First-principles data

Within GGA-PBEsol, MgCu5S5Se (P3m1) (+0.75% biaxial strain in the (0001) plane) is found to have a volume of 18.3 Å³ per atom. Within N12-SX, Cu₄ZnCdSi₂S₄Se₄ (P1, no. 1) (+1% uniaxial strain along [010]) is found to have a calculated band gap of 2.04 eV. the iron niobium sulfide FeNb₂S₆ (Cm, no. 8) (+0.8% uniaxial strain along [010]) was studied in MS0 (remark: doubtful), where its hole mass (harmonic mean over directions) equals 1.853 m_e. intermetallic Co₄Ni₅Pt (Amm2, no. 38) (+5.4% shear strain between [100] and [001]) was studied in PBEsol+DMFT, where its largest lasting moment of a d shell in the paramagnet equals 1.151 μB, its largest instantaneous moment of a d shell equals 1.719 μB and its mass enhancement of the quasiparticles equals 2.551.